First-principles data

Mo self-diffusion along the Σ11 (113)[1-10] symmetric tilt grain boundary in bcc Mo by PBEsol (remark: the same calculation in r2SCAN missed its lab check) → Mo vacancy migration energy along [1-10] 1.15 eV, Mo vacancy migration energy along [33-2] 1.15 eV, Em(Mo_i) along [1-10], self-interstitial 0.87 eV, Em(Mo_i) along [33-2], self-interstitial 1.08 eV